Simulation summary

According to r2SCAN, bcc Mo Σ5 (001) twist grain boundary containing Cl (solute coverage of one atom per 0.99 nm²) (remark: not checked against measurements) has a free-surface segregation energy, ΔE_seg^FS, relative to substitutional solute in bulk Mo, for the lowest-energy site on either fracture surface (negative = segregation favored) of -6.56 eV.